[vdW-DF2] Ba2TiRuO6 [Cmmm]: density of states within about 0.4 eV of the Fermi level = 0.344 states/eV per atom, spin polarisation near the Fermi level = 2.92 %, largest spin moment on one atom = 0.638 μB
[r2SCAN+D3(BJ)-ATM] Sc3InS [Pm-3m, #221]: density of states within about 0.4 eV of the Fermi level = 0.579 states/eV per atom
[r2SCAN+D3(BJ)] Sc2HfZr4Ti [P4/mmm, #123], neutral antisite Ti on the Sc sublattice (TiSc) (next to 4 Hf and 8 Zr), 32-atom supercell: density of states within about 0.4 eV of the Fermi level = 1.420 states/eV per atom
[r²SCAN] Ag3AuSn4 [Cmce, #64]: density of states within about 0.4 eV of the Fermi level = 0.340 states/eV per atom, energy of mixing from AuSn and AgSn in the P63/mmc structure = -6.385 meV/atom